## monoclinic IrLaSr₂O₆ [C2/m]
r2SCAN results
mean Bader basin volume (Sr): 17.4 Å³
mean Bader basin volume (La): 17.8 Å³
mean Bader basin volume (Ir): 11.3 Å³
mean Bader basin volume (O): 14.1 Å³

## triclinic Lu₂CuS₂O₁₄Te₂ [P1̄]
r2SCAN results
net magnetic moment: 0.00 μB/atom